Computed values

DFT-r2SCAN run on YScS in Pmmn finished: bare conduction-electron plasma energy Ep = 2.81 eV, lowest unscreened intraband plasma energy over electric-field directions = 1.99 eV, lowest bulk plasmon energy = 12.97 eV, quasi-static Q_LSPR (−ε1/ε2) at 633 nm = 0.38, solar energy absorption of an opaque layer = 46 %, VLT (10 nm film) = 41 %
DFT-r2SCAN run on Ta4Pd2N in Fd-3m finished: bare conduction-electron plasma energy Ep = 2.03 eV, lowest bulk plasmon energy = 17.32 eV, solar energy absorption of an opaque layer = 44 %, VLT (10 nm film) = 19 %, average interband ε₂ between 800 and 2500 nm = 40
DFT-r2SCAN run on Y2Pt5Cu5 in Pmmm finished: bare conduction-electron plasma energy Ep = 4.60 eV, lowest unscreened intraband plasma energy over electric-field directions = 4.12 eV, quasi-static Q_LSPR (−ε1/ε2) at 633 nm = 0.51, solar energy absorption of an opaque layer = 35 %, VLT (10 nm film) = 28 %, spectral extent of optical hyperbolicity = 0.00 eV
r²SCAN+rVV10 run on Y4SnS2 in Cmcm finished: bare conduction-electron plasma energy Ep = 2.35 eV, lowest unscreened intraband plasma energy over electric-field directions = 1.83 eV, lowest bulk plasmon energy = 15.08 eV, solar energy absorption of an opaque layer = 54 %, VLT (10 nm film) = 39 %, spectral extent of optical hyperbolicity = 0.00 eV
DFT-r2SCAN run on LaYIr4Si4 in P4/mmm finished: bare conduction-electron plasma energy Ep = 3.95 eV, lowest unscreened intraband plasma energy over electric-field directions = 3.50 eV, lowest bulk plasmon energy = 16.57 eV, solar energy absorption of an opaque layer = 49 %, VLT (10 nm film) = 32 %, spectral extent of optical hyperbolicity = 0.00 eV
DFT-r2SCAN run on CaAgAu2 in Cmcm finished: bare conduction-electron plasma energy Ep = 5.70 eV, lowest unscreened intraband plasma energy over electric-field directions = 5.39 eV, lowest bulk plasmon energy = 11.05 eV, quasi-static Q_LSPR (−ε1/ε2) at 633 nm = 1.4, solar energy absorption of an opaque layer = 26 %, VLT (10 nm film) = 38 %
DFT-r2SCAN run on CaLaAl2Si2 in P-3m1 finished: bare conduction-electron plasma energy Ep = 3.42 eV, lowest unscreened intraband plasma energy over electric-field directions = 3.06 eV, lowest bulk plasmon energy = 13.70 eV, solar energy absorption of an opaque layer = 52 %, VLT (10 nm film) = 33 %, spectral extent of optical hyperbolicity = 0.00 eV
r²SCAN+rVV10 run on Sr4As in Pm-3m finished: bare conduction-electron plasma energy Ep = 1.57 eV, lowest bulk plasmon energy = 4.26 eV, width of the transparent region above the plasmon frequency = 0.00 eV, solar energy absorption of an opaque layer = 57 %, VLT (10 nm film) = 50 %, average interband ε₂ between 800 and 2500 nm = 17